{"formula": "AuLiMg", "sg": "F-43m, cubic", "xc": "r2SCAN", "bulk modulus [GPa]": 45}